PtGa2SiS6 in P-1 was studied in r2SCAN+rVV10, where its magnetization M equals 0.00 Bohr magnetons per atom.
ClO3TeY3 in R3m was studied in r²SCAN, where its magnetization M equals 0.00 Bohr magnetons per atom.
Cr3NiO6 in P21 was studied in r2SCAN+U, where its magnetization M equals 0.60 Bohr magnetons per atom.
Within r2SCAN+U, BiZn2FeO5 in P63/mmc is found to have a magnetization M of 0.00 Bohr magnetons per atom.
Within r2SCAN+U+rVV10, Bi2Fe2O5 in Cc is found to have a magnetization M of 0.00 Bohr magnetons per atom.
CaLa3Mg5 in P-6m2 was studied in r²SCAN (remark: the magnetic order is undecided), where its magnetization M equals 0.06 Bohr magnetons per atom.
Within HSE, Fe2MnNi3O8 in Imma is found to have a magnetization M of 0.00 Bohr magnetons per atom.
Pb2InGaTe5 in Pna21 was studied in r2SCAN+rVV10, where its magnetization M equals 0.00 Bohr magnetons per atom.
Within r2SCAN+U, CrFe2GaO6 in R3 is found to have a magnetization M of 0.30 Bohr magnetons per atom.
RuRhInSb4 in P-1 was studied in r2SCAN+rVV10, where its magnetization M equals 0.00 Bohr magnetons per atom.
Within r²SCAN, Co4Si3 in R3c is found to have a magnetization M of 0.14 Bohr magnetons per atom.
Cu2NiPd3 in P4/mmm was studied in GGA-PBEsol (remark: the magnetic order is undecided), where its magnetization M equals 0.20 Bohr magnetons per atom.